Hf5TaC4 [C2/m, #12]
functional: r2SCAN
Fermi-level density of states: 0.50 per eV per atom

SrPdCuSb2 [I-4m2, #119]
functional: r2SCAN
Fermi-level density of states: 0.25 per eV per atom

Pd5BiSe [P4/mmm, #123]
functional: r2SCAN
Fermi-level density of states: 0.58 per eV per atom

Y3PdAu2In3 [P-62m, #189]
functional: r2SCAN
Fermi-level density of states: 0.43 per eV per atom

Hf3IrAl3Ge2 [P-62m]
functional: r2SCAN
Fermi-level density of states: 0.57 per eV per atom

Y2MgPd9 [P4/mmm, #123]
functional: r2SCAN
Fermi-level density of states: 0.73 per eV per atom

Y3Mg3PtCuAu [P-6, #174]
functional: r2SCAN
Fermi-level density of states: 0.76 per eV per atom

ScSnO2 [R-3m, #166]
functional: r2SCAN
Fermi-level density of states: 0.10 per eV per atom